Calculated properties

- rhombohedral ordered InP0.5Sb0.5(11-20) slab (space group R3m), 6.6-Å-thick slab: DFT (PBEsol) surface formation energy 0.5 J/m^2
- rhombohedral Ni4Pd(10-11) slab (space group R-3m), 8.9-Å-thick slab: r2SCAN meta-GGA (remark: doubtful: it includes the strain energy of another functional's geometry) surface formation energy 2.0 J/m^2
- 2H-tungsten(IV) selenide, neutral tungsten vacancy, 24-atom supercell at +0.5% (0001) epitaxial strain: rev-vdW-DF2 mean radial shift ⟨Δr⟩ of the defect's first neighbours (negative if inward) -0.029 Å, greatest distance moved by any host atom 0.057 Å
- cubic MnFe(110) slab (space group Pm-3m), 5.9-Å-thick slab: MS2 DOS spin polarization near E_F -28.02 %, largest local spin magnetic moment μ_spin 3.493 μB
- V2Cl3Br3, sheet: rVV10 largest local spin magnetic moment μ_spin 1.901 μB
- monoclinic NbTa2C3 (space group C2/m), niobium-site tungsten, substitution level 1/5: rSCAN (remark: doubtful: it includes the strain energy of another functional's geometry) substitutional energy 1.7 eV
- hexagonal MoNb2TiN4(11-20) slab (space group P-6m2), 7.3-Å-thick slab: DFT (PBE) work function Φ 3.7 eV
- cubic perovskite barium tin oxide: DFT (PBEsol) lattice parameter along the a axis 4.135 Å, mass per unit volume 7.141 g/cm³, ⟨d_NN⟩ 2.239 Å, mean separation ⟨d⟩ between tin and its 6 closest neighbors 2.067 Å [measured: a = 4.119 Å (cubic perovskite, XRD), density = 7.24 g/cm³]
- Zn4S3Se (space group P3m1), (11-20) surface, 3.8 Å film: PBE+D3 valence band maximum below the vacuum level 6.2 eV
- rhombohedral indium(II) selenide (space group R3m), nanosheet, number of layers: 2: PBE+D3(BJ) valence band maximum below the vacuum level 5.6 eV
- monoclinic AlB3N2P2 (space group P21/m): r2SCAN+D3(BJ) mass per unit volume 2.349 g/cm³, ⟨d_NN⟩ 1.712 Å, lattice parameter along the a axis 5.030 Å, cell length b 2.978 Å, cell length c 14.18 Å, lattice angle β of the conventional cell 96.10 deg
- SnGe3TeSe3 (space group Pm): HSE06 hybrid DFT computed band gap 1.1 eV
- SrCa3O4 (space group R-3m): SevenNet-l3i5 (machine-learned potential) isotropic shear modulus μ (Hill approximation) 63.25 GPa, E_Hill 155.7 GPa, elastic stiffness c11 178.3 GPa, elastic stiffness c12 55.27 GPa, elastic stiffness c13 54.63 GPa, elastic stiffness c33 182.4 GPa
- monoclinic CuCo2 (space group P2/m): MEAM (force field) (remark: without LO-TO splitting) top zone-centre optical mode 245 cm⁻¹
- monoclinic SnGeS2Se2 (space group Pm), nanosheet, number of layers: 1: r2SCAN+rVV10 (remark: doubtful) electron affinity (EA) 5.5 eV
- orthorhombic ordered WGe0.5Si1.5(010) slab (space group Amm2), 4.6-Å-thick slab: DFT (PBEsol) ⟨d_NN⟩ 2.552 Å, distance between the top and bottom atomic planes of the slab 3.100 Å, shortest interatomic distance 2.526 Å